DFT results

Crystal  System  Theory  Remark  Atomic spin population (Voronoi partitioning) [electrons]
c-Si  As(Si)–C(i) complex, charge 0, spin 1/2, about Cs symmetry, nucleus: Si with 4 Si at 2.35 to 2.36 Å, 3.32 Å from the atom with the most spin, mean of 2 alike  PBEsol on HSE06 geometries  sensitive to the k-mesh  0.031